Ga3InNb12O36 in #8 by r2SCANh -> calculated E_gap with SO coupling 3.90 eV, density 5.29 g/cm^3, energy relative to competing phases 88 meV/atom
Bi15GaO56Zr16 in #166 by hybrid DFT (HSE06) -> calculated E_gap with SO coupling 3.39 eV
O32Sr7Ti12Zn in #8 by hybrid DFT (HSE06) -> calculated E_gap with SO coupling 3.97 eV, density 4.26 g/cm^3, energy relative to competing phases 39 meV/atom
CdCu4S8Sn2Zn in #111 by hybrid DFT (HSE06) -> calculated E_gap with SO coupling 1.22 eV, density 4.61 g/cm^3, energy relative to competing phases 6 meV/atom
MgNb36O96Sr5 in #5 by hybrid DFT (HSE06) -> calculated E_gap with SO coupling 3.39 eV
Ba7O48Pt8SrTe8 in #149 by r2SCANh -> calculated E_gap with SO coupling 3.48 eV, density 6.67 g/cm^3, energy relative to competing phases 3 meV/atom
Ba8Bi16O47S in #8 by hybrid DFT (HSE06) -> calculated E_gap with SO coupling 2.19 eV
Ca8Cr7F40Sb in #2 by r2SCAN+U -> calculated E_gap with SO coupling 2.90 eV
Al16Ni7O32Sn in #8 by r2SCAN+U -> calculated E_gap with SO coupling 0.73 eV
Bi3InNb12O36 in Cm by r2SCANh -> calculated E_gap with SO coupling 3.43 eV, density 6.14 g/cm^3, energy relative to competing phases 32 meV/atom
Ba8O47Pt8STe8 in #1 by r2SCANh -> calculated E_gap with SO coupling 3.31 eV, density 6.64 g/cm^3, energy relative to competing phases 69 meV/atom
CdO48Ti16Zn15 in #146 by r2SCANh -> calculated E_gap with SO coupling 4.20 eV, density 5.32 g/cm^3, energy relative to competing phases 39 meV/atom